Computed values

[r2SCAN+rVV10] CsKThBr6 (P-31c): volume = 43.8 Å³/atom
[DFT (r2SCAN)] NiGeP (Pmn21): volume = 14.4 Å³/atom
[r2SCAN+U] CuNpF6 (P-1, triclinic): volume = 14.8 Å³/atom
[DFT (r2SCAN)] La2IrAg (Pnma, orthorhombic): volume = 27.1 Å³/atom
[DFT (r2SCAN)] CrCuAl2 (P4/mmm, tetragonal): volume = 13.7 Å³/atom
[DFT (r2SCAN)] MgIn2 (P2/m, monoclinic): volume = 23.8 Å³/atom
[DFT (r2SCAN)] TaV3Mo4 (Pmmm, orthorhombic): volume = 14.9 Å³/atom
[DFT (r2SCAN)] Y5PtIn4 (P4/mmm, tetragonal): volume = 25.4 Å³/atom
[DFT (r2SCAN)] Rb4CuCd3F12 (I4/mmm, tetragonal): volume = 16.3 Å³/atom
[DFT (r2SCAN)] BaSr4In2 (R-3m, rhombohedral): volume = 41.7 Å³/atom
[r2SCAN+rVV10] Al2S3 (Cmc21): volume = 19.6 Å³/atom
[DFT (r2SCAN)] FeCoSb6 (C2/m, monoclinic): volume = 23.7 Å³/atom